Calculations on the etch step (*Si)3Si• + CHF3(g) → (*Si)3SiF + CHF2(g) (the dangling bond taking F from CHF3) on Si(111) whose top-layer Si atoms each carry one F (cell area 1.15 nm²) with r2SCAN+rVV10 (remark: this method missed its lab check on barriers; semilocal DFT tends to lower or remove radicals' barriers) yield an activation energy Ea, referenced to the adsorbed state of 0.91 eV, an ETS relative to the separated reactants of 0.68 eV, a reverse activation barrier relative to an intermediate of 1.16 eV and a largest cumulative energy rise from any state to a later one on the reaction and desorption pathway of 0.91 eV. Calculations on the etch step (*O)Si(OH)3 + H2O(g) → *OH + Si(OH)4(g) (H2O breaking the last Si-O back bond, with a neighbouring group of the surface as the proton's relay; once the site has reacted with 2 H2O) on (101) surface of α-cristobalite SiO2 with a single-silanol density of 4.9 nm⁻² (in-plane cell area of 1.63 nm²) with HSE06-D3(BJ)//r2SCAN+rVV10 with a CCSD(T) cluster correction (remark: r2SCAN+rVV10 missed its lab check on barriers) yield a forward barrier from the adsorbed state of 1.80 eV, an ETS (relative to separated reactants) of 1.15 eV and a ΔE‡_rev (adsorbed products → TS) of 1.50 eV.